Calculated properties

tetragonal MgAs2 (I4_122) by TASK -> calculated band gap 1.8 eV
MgTi2O4 (Cmcm), (023) surface by r²SCAN+rVV10 -> work function 3.4 eV